{"compound": "Mo", "space_group": "Im-3m", "system": "Zn on Mo's site at the 1/2⟨111⟩ edge dislocation, Burgers vector 1/2⟨111⟩, line along ⟨112⟩, glide plane (110), one defect per 7.7 Å of line", "method": "r2SCAN on PBEsol geometries", "remark": "this method missed its lab check in other metals", "binding energy to the dislocation (positive if they attract) [eV]": 0.85}
{"compound": "amorphous ZrO2 on amorphous Al2O3", "system": "O atom (bonded to 3 Zr at 2.05 to 2.17 Å; 2.3 Å from the defect's centre; 0.8 Å into the amorphous ZrO2 from the interface) at interstitial H (charge -1; 0.1 Å into the amorphous Al2O3 from the interface) in a stack", "method": "PBEsol ΔSCF on HSE06 geometries", "remark": "atoms' shifts narrowly missed their lab check; one small model of the interface", "core-level O 1s binding-energy shift (relative to the mean line inside the amorphous ZrO2 without the defect) [eV]": -0.11, "initial-state part of the O 1s shift (relative to the mean line inside the amorphous ZrO2 without the defect) [eV]": -0.18, "final-state (screening) part of the O 1s shift (relative to the mean line inside the amorphous ZrO2 without the defect) [eV]": 0.07}
{"compound": "amorphous oxide of Ga and Zn in the atomic ratio 1:1", "system": "Ga atom (with a share of the trapped electrons; neighbours O at 1.94, 2.01 and 2.02 Å; nearest metal Zn at 2.72 Å; 1.62 Å from the defect) at an O vacancy (charge 0; the missing O was bonded to 1 Ga and 3 Zn; nearest metals Ga at 1.6 Å, Zn at 1.8 Å, Zn at 2.5 Å, Zn at 2.7 Å and Ga at 3.6 Å)", "method": "LAK on r2SCAN geometries", "remark": "such values missed their lab check; a learned potential made the glass", "quadrupole coupling C_Q of ⁷¹Ga [MHz]": -22.9, "field-gradient asymmetry η": 0.34}
{"compound": "amorphous SiO2 surface bearing 4.1 OH groups per nm²", "system": "reaction O-H* + Hf(NMe2)4 → O-Hf(NMe2)3* + HNMe2 (Hf(NMe2)4 = tetrakis(dimethylamido)hafnium) at a full inhibitor layer of 1,2,4-triazole (bound by triazole + OH* → C2H2N3* + H2O; 3.4 per nm²), supercell area 1.45 nm², p_gas = 10 Pa", "method": "transition-state theory on ωB97M-V//r2SCAN+rVV10", "remark": "not checked against measurements; a higher saddle may lie on the way; an unconfirmed saddle; one patch of a glass that a learned potential made; the slab has a lower form; with estimated vibrations", "log10 of the rate constant of the reaction from the adsorbed state in s⁻¹ (250 °C)": 4.6}
{"compound": "Mo(NH3)/β-Mo2N(001) (mixed Mo/N termination)", "method": "optB88-vdW//rev-vdW-DF2", "remark": "the same calculation in rev-vdW-DF2 missed its lab check", "formation energy (against Mo(s) and NH3(g)) [eV]": 0.57}
{"compound": "O vacancy occupied by a single H atom in amorphous In-Ga-Zn-O (In:Ga:Zn = 10:1:1)", "method": "HSE06 (relaxed in HSE06)", "remark": "a learned potential made the glass; not checked against measurements; leaves out levels buried in the valence band; some of its traps are shallow in r2SCAN, and may ionise in a larger cell", "standard deviation over sites of the filled Kohn-Sham defect level (charge -1) [eV]": 0.22}
{"compound": "one Al atom on free-standing pristine monolayer 1H-WSe2", "system": "where it lands", "method": "r2SCAN+rVV10", "remark": "this method missed its lab check", "distance from the sheet's mid-plane [Å]": 3.47}
{"compound": "ferroelectric orthorhombic HfO2", "system": "H at an interstitial site, in the most stable geometry along its diffusion pathway", "method": "PBEsol", "remark": "a rival form or path lies close; not checked against measurements", "relaxation volume (charge +1, Fermi level at the valence band top) [Å³]": 1.4, "relaxation volume (charge +1, Fermi level at the conduction band bottom) [Å³]": 3.2}
{"compound": "a free-standing (111) film of 5 cation layers cut from polar orthorhombic (Pca21) Hf0.5Zr0.5O2", "system": "polar axis c, Hf and Zr in alternate planes, with 1 H2O taken up on each face and 1 × (H⁺ taken off on the positive face and H⁺ added on the negative face) per 45 Å² cell", "method": "r2SCAN+rVV10", "remark": "not checked against measurements", "mean bond length in cation layer 1 (counted from the polarization's positive face) [Å]": 2.140, "mean bond length in cation layer 2 (counted from the polarization's positive face) [Å]": 2.139, "mean bond length in cation layer 3 (counted from the polarization's positive face) [Å]": 2.139, "mean bond length in cation layer 4 (counted from the polarization's positive face) [Å]": 2.138, "mean bond length in cation layer 5 (counted from the polarization's positive face) [Å]": 2.129}
{"compound": "cubic In2O3", "system": "O monovacancy, charge +1, spin 1/2, about C1 symmetry, nucleus: In with 5 O at 2.11 to 2.16 Å, 4.06 Å from the atom with the most spin", "method": "DD-PBE0 on HSE06 geometries", "remark": "probably depends on the cell's size", "quadrupole coupling eQVzz/h of ¹¹⁵In [MHz]": 225, "net spin on the atom (in its Voronoi cell) [electrons]": 0.092}
{"compound": "a-InGaZnO (In:Ga:Zn = 3:1:2)", "system": "O atom (bonded to 2 In and 1 Ga; 3.38 Å from the defect) at interstitial H (charge +1; as a hydroxyl; nearest metals In at 2.6 Å, In at 2.6 Å, In at 2.7 Å, In at 3.1 Å and In at 3.3 Å)", "method": "HSE06 on r2SCAN geometries", "remark": "such values missed their lab check; a learned potential made the glass", "quadrupole coupling C_Q of ¹⁷O [MHz]": 5.67}
{"compound": "β-Si3N4 (0001) with surface densities of 6.0 nm⁻² for NH2 and 6.0 nm⁻² for NH", "system": "C atom (in C2H5Zn; bonded to 3 H and C) of the adsorbed product of the step N-H* + ZnEt2 → N-ZnEt* + C2H6, θ = 0.67 nm⁻²", "method": "r2SCAN on r2SCAN+rVV10 geometries", "remark": "the product may have lower forms", "Bader charge of C (ground state) [e]": 0.02, "Bader charge of C (with the core hole, counting its charge) [e]": -1.07, "adsorbate's gain of Bader electrons with the core hole (which overstates the charge transfer)": 0.13}
{"compound": "HNEtMe adsorbed on TiN(111), with a full layer of NH in the places of the next N", "system": "adsorbed without dissociation, 1.08/nm²", "method": "r2SCAN+rVV10", "remark": "an idealized termination", "shortest nonbonded distance from adsorbate H to surface H [Å]": 2.00}
{"compound": "As1 Ga2 Rh5", "space_group": "Pbam, no. 55", "system": "r2SCAN cell and atomic positions, with b > a > c", "method": "PBEsol + Boltzmann transport with a constant mean free path", "remark": "not checked against measurements", "transverse orbital magnetoresistance Δρ/ρ (averaged over three axes, with field times mean free path at 100 T nm) [%]": 2.4, "transverse orbital magnetoresistance Δρ/ρ (averaged over three axes, with field times mean free path at 1000 T nm) [%]": 55, "longitudinal orbital magnetoresistance Δρ/ρ (averaged over three axes, with field times mean free path at 100 T nm) [%]": 1.2, "longitudinal orbital magnetoresistance Δρ/ρ (averaged over three axes, with field times mean free path at 1000 T nm) [%]": 23}
{"compound": "the reaction SiH2F* → SiHF* + H* on Si-terminated PtSi(011) (axes b < a < c)", "method": "rev-vdW-DF2", "remark": "not checked against measurements", "reaction energy (each species adsorbed separately) [eV]": -0.37}
{"compound": "amorphous InGaZnO4 surface bearing 6.9 OH groups per nm²", "system": "reaction O-H* + HfCl4 → O-HfCl3* + HCl at a full inhibitor layer of (dimethylamino)trimethylsilane (bound by SiMe3(NMe2) + H* → SiC3H9* + C2H7N; 3.4 per nm²), supercell area 1.16 nm², p_gas = 10 Pa", "method": "transition-state theory on rev-vdW-DF2//r2SCAN+rVV10", "remark": "not checked against measurements; from a constrained structure, not a true saddle; one patch of a glass that a learned potential made; the slab has a lower form; the true top may be higher; with estimated vibrations", "Arrhenius activation energy of the reaction from the adsorbed state (250 °C) [eV]": 1.63, "log10 of the rate constant of the reaction from the adsorbed state in s⁻¹ (250 °C)": -5.2, "log10 of the reaction probability per collision (250 °C)": -19.6}
{"compound": "otherwise H-terminated Si(001)-2×1", "system": "band of the symmetric Si-H stretch of SiH3 bonded to Ge (2 modes per cell) at the reacting site after the step Si2H6(g) → SiH3* + SiH3* (at the two atoms of one dimer (bare Ge and bare Ge)), supercell cross-section 2.4 nm²", "method": "PBEsol", "remark": "the product may have lower forms", "harmonic wavenumber (intensity-weighted mean) [cm-1]": 2130}
{"compound": "interstitial Ca atom in amorphous hydrogenated silicon nitride, a-SiN:H, containing 20 at.% H", "system": "q = +2, ensemble mean over amorphous models, lowest-energy site in each", "method": "r²SCAN", "remark": "this method missed its lab check; the glass is a bond-switching model; the guest binds to a flaw of the glass in some cells", "distance from Ca to its nearest atom [Å]": 2.43}
{"compound": "gas-phase dissociative ionization e⁻ + ZnMe(NHtBu) → ZnMe + NHtBu⁺ (rearranged) + 2 e⁻", "method": "PBE0-D3(BJ)//ωB97X-D3(BJ)", "remark": "not checked against measurements", "thermochemical threshold energy at 0 K [eV]": 8.15}
{"compound": "gaseous Ta(NtBu)(NH2)3", "system": "name: triamido(tert-butylimido)tantalum", "method": "PBE0-D3(BJ)//ωB97X-D3(BJ)", "remark": "not checked against measurements", "vertical ionization energy [eV]": 8.23, "adiabatic ionization energy [eV]": 7.48}
{"compound": "gaseous Sc(OMe)2", "system": "name: dimethoxoscandium", "method": "ωB97X-D3(BJ)", "Hirshfeld charge on the Sc atom [e]": 0.55, "Hirshfeld charge on each methoxo ligand [e]": -0.28, "Hirshfeld spin population on the Sc atom": 0.96, "Hirshfeld spin population on each methoxo ligand": 0.02}
{"compound": "vapor-phase AsH(CF3) splitting into neutral AsH and CF3 fragments", "method": "B2GP-PLYP-D3(BJ)//ωB97X-D3(BJ)", "remark": "not checked against measurements", "bond dissociation energy at 0 K [eV]": 2.44}
{"compound": "polar orthorhombic ZrO2 (space group Pca2_1) with 3.12% of the cations replaced by Ge and 3.12% by Ti", "system": "stress-free, Zr30GeTiO64 SQS supercell, one configuration", "method": "r2SCAN+rVV10", "mean Bader charge of Ge [e]": 2.51, "mean Bader charge of Zr [e]": 2.69, "mean Bader charge of Ti [e]": 2.36, "mean Bader charge of O [e]": -1.34}
{"compound": "beta-Ga2O3", "space_group": "C2/m", "system": "C on O's site next to Si on Ga's site, in its lowest form at each charge", "method": "DD-r2SCAN", "remark": "the pair may not be bound; not checked against measurements", "lowest principal value of the elastic dipole (positive if it expands the crystal) (charge +1, Fermi level at the valence band top) [eV]": -12.6, "middle principal value of the elastic dipole (positive if it expands the crystal) (charge +1, Fermi level at the valence band top) [eV]": 4.3, "highest principal value of the elastic dipole (positive if it expands the crystal) (charge +1, Fermi level at the valence band top) [eV]": 6.2}